r²SCAN gives As4 Cs1 Ru4 Th1 in P4/mmm, no. 123 a net moment of 0.0 μB/atom.
r²SCAN gives O6 Sc2 Sr2 Y1 in I4/mmm, no. 139 a net moment of 0.0 μB/atom.
r²SCAN gives Ti2V3B2N3 in Cmmm a net moment of 0.0 μB/atom.
r2SCAN+rVV10 gives Cr1 In1 Nb1 O7 in P-3, no. 147 a net moment of 0.0 μB/atom.
r²SCAN gives La2 Pd17 Sr5 in P3m1, no. 156 a net moment of 0.0 μB/atom.
r²SCAN gives Al1 Na7 O12 Si3 Zn1 in P1, no. 1 a net moment of 0.0 μB/atom.
r2SCAN+rVV10 gives Na1 P1 Sn1 in R3m, no. 160 a net moment of 0.0 μB/atom.
r2SCAN+U predicts that Ce1 F6 Na1 Rb2 in Fm-3m, no. 225 (remark: the magnetic order is undecided) has a net moment of 0.1 μB/atom.
HSE predicts that O4 S1 Sn1 in Pnma, no. 62 has a net moment of 0.0 μB/atom.
r²SCAN predicts that Co1 Ni1 Si4 in P4/mmm, no. 123 has a net moment of 0.0 μB/atom.
r2SCAN+U predicts that Ni(HCO3)2 in P21/c has a net moment of 0.0 μB/atom.
r2SCAN+rVV10 gives N2 Na1 Ta1 in Pmmn, no. 59 a net moment of 0.0 μB/atom.
r²SCAN predicts that Ac4Ti3O12 in I4/mmm has a net moment of 0.0 μB/atom.
r²SCAN gives Ca1 F6 Si1 in Pn-3, no. 201 a net moment of 0.0 μB/atom.
HSE gives ordered BiTeO3I0.25Cl0.75 in P1, no. 1 a net moment of 0.0 μB/atom.
r2SCAN+rVV10 predicts that Eu1 Hg7 P16 in P-6m2, no. 187 (remark: the magnetic order is undecided) has a net moment of 0.3 μB/atom.